Calculated properties

According to PET-MAD-S 1.6 (machine-learned potential), CdSn4S2Te3 (I4/mmm) (remark: without LO-TO splitting) has an ω_max(Γ) of 174 1/cm.